Crystal; Symmetry; Functional; Volume [Å³ per atom]
Mg2ZrIn3; Cmmm; r2SCAN; 22